DFT results

Calculations on monoclinic Si4SSe7 in C2 with SevenNet-l3i5 (machine-learned potential) yield an incompressibility of 18 GPa.
Calculations on rhombohedral Mg2Zn5S6Se in R3m with SevenNet-l3i5 (machine-learned potential) yield an incompressibility of 63 GPa.
Calculations on tetragonal BaLaCu2O6 in P4/mmm with SevenNet-0 (machine-learned potential) yield an incompressibility of 141 GPa.
With PBEsol, we obtain for tetragonal ZrSiO in P4/nmm an incompressibility of 186 GPa.
Calculations on orthorhombic HfFeCoNi in Pmm2 with MACE-MPA-0 (machine-learned potential) yield an incompressibility of 150 GPa.
With MACE-MPA-0 (machine-learned potential), we obtain for tetragonal IrCoNiSi6 in I4mm an incompressibility of 176 GPa.
With PBE+D3(BJ), we obtain for trigonal Zr2SSe3 in P-3m1 (P-3m1 order with 25% unlike pairs) an incompressibility of 38 GPa.
With revPBE, we obtain for half-Heusler YNiBi in F-43m an incompressibility of 76 GPa.